Simulation summary

ordered Hf0.5Zr0.5MoN2 (space group #156) was studied in HSEsol, where its calculated VBM–CBM gap equals 0.00 eV.
Within r²SCAN, Cs2SiF6 (space group #225) (+1% biaxial strain in the (111) plane) is found to have a calculated VBM–CBM gap of 8.04 eV.
YNbSe4 (space group #15) (+0.75% biaxial strain in the (100) plane) was studied in PBEsol, where its calculated VBM–CBM gap equals 0.00 eV.
Within HSEsol, YAgTeSe (space group #10) is found to have a calculated VBM–CBM gap of 1.18 eV.
LaPtGaSi (space group Cmcm) was studied in LDA, where its calculated VBM–CBM gap equals 0.00 eV.
Within rVV10, C11H6ClO3P (space group P-1) is found to have a calculated VBM–CBM gap of 2.34 eV.
Within rev-vdW-DF2, TiNb3O8 (space group P-3m1) is found to have a calculated VBM–CBM gap of 0.00 eV.
ordered Zr0.25Ti0.75Te2 (space group #166) was studied in HSEsol, where its calculated VBM–CBM gap equals 0.00 eV.
In3BN2P2 (space group P3m1) (at 1.5 GPa) was studied in r²SCAN, where its calculated VBM–CBM gap equals 0.00 eV.
ordered In0.5Ga0.5S0.5Se0.5 (space group #160) (-0.8% biaxial strain in the (0001) plane) was studied in r2SCAN0, where its calculated VBM–CBM gap equals 2.64 eV.
Within TPSS, Tl3AsSe3 (space group R3m) (+2.25% uniaxial strain along [1-100]) is found to have a calculated VBM–CBM gap of 0.65 eV. In experiments on unstrained Tl3AsSe3 (R3m), the band gap is 1.3 eV.
Within r²SCAN, cubic perovskite BaNbO3 (space group #221) (+1% biaxial strain in the (110) plane) is found to have a calculated VBM–CBM gap of 0.00 eV.
Within LDA, TaAlW2Mo2 (space group I4/mmm) is found to have a calculated VBM–CBM gap of 0.00 eV.
HfWO5 (space group Pm) (-1% biaxial strain in the (001) plane) was studied in r²SCAN, where its calculated VBM–CBM gap equals 1.87 eV.
Within rVV10, Sn4H8N2S2 (space group #15) is found to have a calculated VBM–CBM gap of 1.07 eV.
Within HSE06, Hf2TiMo9 (space group #71) is found to have a calculated VBM–CBM gap of 0.00 eV.
Sc2GaAlN4 (space group I-4) (+1.5% uniaxial strain along [110]) was studied in GW (G₀W₀@HSE06), where its calculated VBM–CBM gap equals 4.22 eV.
HfPd8 (space group #139) (+3% uniaxial strain along [001], other dimensions held) was studied in r2SCAN+SOC, where its calculated VBM–CBM gap equals 0.00 eV.
SrCu3InS4 (space group #40) was studied in HSE06, where its calculated VBM–CBM gap equals 1.93 eV.
Ti2CoPd2Si4 (space group #164) was studied in LDA, where its calculated VBM–CBM gap equals 0.00 eV.
Within PBEsol, FeNbF6 (space group #225) (spins alternating (001) planes) is found to have a calculated VBM–CBM gap of 0.00 eV.
Within HSE12, C10H18Br2N4S2Sn (space group #2) is found to have a calculated VBM–CBM gap of 4.89 eV.
Within LDA, RbCuMnTe2 (space group I-4m2) (-2.4% uniaxial strain along [001]) (remark: doubtful: the gap is so narrow that the bands may be crossed or inverted) is found to have a calculated VBM–CBM gap of 0.13 eV.
ordered BaCd2Si1.5Ge0.5O7 (space group #6) (on the lattice of Ba2Zn4Si3GeO14) was studied in HSE06, where its calculated VBM–CBM gap equals 3.87 eV.
PdIn2F5 (space group #123) (+2% biaxial strain in the (001) plane) was studied in MVS, where its calculated VBM–CBM gap equals 0.00 eV.
Pb3FeNb2O9 (space group P-3m1) was studied in HSE06 (remark: doubtful), where its calculated VBM–CBM gap equals 0.65 eV.
Fe3Ni7 (space group C2/m) was studied in HSE03, where its calculated VBM–CBM gap equals 0.00 eV.
Within TASK, In4Al3P4As3 (space group #160) (at 1.5 GPa) is found to have a calculated VBM–CBM gap of 2.00 eV.
Within PBEsol, L12 PtNi3 (space group Pm-3m) (+3% uniaxial strain along [110]) is found to have a calculated VBM–CBM gap of 0.00 eV.
L12 Pt3Sn (space group Pm-3m) was studied in HSE12s, where its calculated VBM–CBM gap equals 0.00 eV.
Ti10ON (space group #2) was studied in TASK, where its calculated VBM–CBM gap equals 0.00 eV.
Within HSE06+D3, C7H6N4Te3 (space group #2) is found to have a calculated VBM–CBM gap of 1.80 eV.